Calculated properties

| Compound | Space group | System | Theory | Electron effective mass [electron masses] |
|---|---|---|---|---|
| cubic Cs2KScH6 | Fm-3m | - | revTPSS | 0.81 |
| monoclinic ZrSn2S6 | C2/m | nanosheet, 1 monolayer | LDA | 0.57 |